Simulation summary

AgVMoS4 (space group Pmma) by r2SCAN+rVV10 → computed minimum direct band gap 0.82 eV
chalcopyrite CaGeN2 by HSE06 → computed minimum direct band gap 4.03 eV, computed band-gap energy (incl. SOC) 4.03 eV